{"formula": "TlHP2O7", "sg": "P2_1/c", "case": "holes", "xc": "HSE06 + SOC", "remark": "The holes are so heavy that they may hop rather than move in bands, which the calculation assumes", "Seebeck coefficient S at T = 900 K and doping concentration 1e+18 cm⁻³ [μV/K]": 807, "Seebeck coefficient S at T = 900 K and doping concentration 1e+19 cm⁻³ [μV/K]": 609, "Seebeck coefficient S at T = 900 K and doping concentration 1e+20 cm⁻³ [μV/K]": 410, "Seebeck coefficient S at T = 900 K and doping concentration 1e+21 cm⁻³ [μV/K]": 209}
{"formula": "MgZnO2", "sg": "Pmc21", "xc": "r²SCAN", "rms atomic displacement of magnesium per Cartesian direction at 298 K [angstrom]": 0.080, "rms atomic displacement of zinc per Cartesian direction at 298 K [angstrom]": 0.082, "rms atomic displacement of oxygen per Cartesian direction at 298 K [angstrom]": 0.081}
{"formula": "K4Mn3F12", "sg": "I4_1/amd", "xc": "r²SCAN+U and HSE06", "remark": "has imaginary modes", "high-frequency dielectric constant": 2.20, "refractive index": 1.48, "n_max − n_min": 0.064, "below-bandgap Fresnel reflectance": 0.038, "electronic part of the polarisability (α_el) [Å³ per formula unit]": 19.4, "highest infrared-active longitudinal optical mode frequency [cm-1]": 643}
{"formula": "MgCdSn2As4", "sg": "I-4", "case": "holes", "xc": "HSE06 + SOC", "(PF/τ)_max (300 K) [×10¹⁰ W/(m K² s)]": 7.5, "(PF/τ)_max (600 K) [×10¹⁰ W/(m K² s)]": 27, "(PF/τ)_max (900 K) [×10¹⁰ W/(m K² s)]": 52}
{"formula": "La2YScO6", "sg": "P2_1/c", "xc": "r²SCAN", "mean onsite force constant of the lanthanum atoms [N/m]": 182, "mean onsite force constant of the yttrium atoms [N/m]": 266, "mean onsite force constant of the scandium atoms [N/m]": 245, "mean onsite force constant of the oxygen atoms [N/m]": 143}
{"formula": "Ag2Al2Te3Se", "sg": "C2", "xc": "r²SCAN + SOC", "thermoelectric power of the undoped crystal at 900 K with density-of-states scattering [μV/K]": -859}
{"formula": "Mg5Te4Se", "sg": "P3m1", "case": "at 300 K", "xc": "r²SCAN+rVV10", "upper cut-off frequency enclosing 50% of the integrated spectral thermal conductivity κ(ω) for 100 nm grains [cm-1]": 53, "upper cut-off frequency enclosing 90% of the integrated spectral thermal conductivity κ(ω) for 100 nm grains [cm-1]": 92}
{"formula": "Y2GeNbN5", "sg": "Cmc2_1", "case": "holes", "xc": "HSE06 + SOC", "(PF/τ)_max (300 K) [×10¹⁰ W/(m K² s)]": 5.2, "(PF/τ)_max (600 K) [×10¹⁰ W/(m K² s)]": 15, "(PF/τ)_max (900 K) [×10¹⁰ W/(m K² s)]": 25}